DFT results

the strontium hafnium zirconium oxide Sr3HfZr2O9 (space group P4/mmm) (uniaxially strained by +2% along [001], zero transverse strain) was studied in PET-OMat-S (machine-learned potential), where its total energy per atom referenced to zero strain equals 5.297 meV/atom and its tension-positive uniaxial stress equals 5.689 GPa. Al4SSe3 (space group P3m1) (under biaxial strain of +3% in the (0001) plane) was studied in MACE-MPA-0+D3(BJ) (machine-learned potential), where its total energy per atom referenced to zero strain equals 13.56 meV/atom and its mean in-plane normal stress in the tension-positive convention equals 2.734 GPa. Within LDA, As2Ga2InP (space group P3m1) (+1% [11-20] uniaxial strain) is found to have a total energy per atom referenced to zero strain of 0.669 meV/atom and a tension-positive uniaxial stress of 0.932 GPa. Within PET-OMAD-S (machine-learned potential), HfZr2NbO8 (space group P-4m2) (+1.5% biaxial strain in the (001) plane, other dimensions held) is found to have a total energy per atom referenced to zero strain of 9.258 meV/atom and a mean in-plane normal stress in the tension-positive convention of 8.725 GPa. Within MACE-MPA-0+D3(BJ) (machine-learned potential), the tungsten molybdenum selenide WMoSe4 (space group P-3m1) (-1% [11-20] uniaxial strain) is found to have a total energy per atom referenced to zero strain of 1.189 meV/atom and a tension-positive uniaxial stress of -1.888 GPa. the gallium aluminum arsenide Ga5AlAs6 (space group R3) (under biaxial strain of +3.6% in the (0001) plane) was studied in PBE, where its total energy per atom referenced to zero strain equals 26.50 meV/atom and its mean in-plane normal stress in the tension-positive convention equals 4.577 GPa. Within PET-OMat-S (machine-learned potential), the tantalum vanadium tungsten nitride TaVWN3 (space group Amm2) (+2.4% [001] uniaxial strain) is found to have a total energy per atom referenced to zero strain of 9.460 meV/atom and a tension-positive uniaxial stress of 12.29 GPa. SSe3W2 (space group P3m1) (+0.5% [1-100] uniaxial strain) was studied in SevenNet-l3i5+D3(BJ) (machine-learned potential), where its total energy per atom referenced to zero strain equals 0.182 meV/atom and its tension-positive uniaxial stress equals 0.632 GPa. the hafnium titanium niobium silicide HfTiNb2Si4 (space group Pm) (under biaxial strain of +0.75% in the (100) plane) was studied in PET-OMAD-S (machine-learned potential), where its total energy per atom referenced to zero strain equals 1.845 meV/atom and its mean in-plane normal stress in the tension-positive convention equals 2.509 GPa. Within PET-OMat-S (machine-learned potential), HfNbN2 (space group P4/mmm) (+2% uniaxial strain along [100], other dimensions held) is found to have a total energy per atom referenced to zero strain of 5.679 meV/atom and a tension-positive uniaxial stress of 7.837 GPa. Within PBEsol, CuAu-ordered silver indium diselenide ((110) in-plane biaxial strain of +3%, no out-of-plane cell relaxation) is found to have a total energy per atom referenced to zero strain of 15.40 meV/atom and a mean in-plane normal stress in the tension-positive convention of 2.997 GPa. SeTeW (space group P-6m2) (under biaxial strain of +1% in the (0001) plane) was studied in rev-vdW-DF2, where its total energy per atom referenced to zero strain equals 2.529 meV/atom and its mean in-plane normal stress in the tension-positive convention equals 1.786 GPa.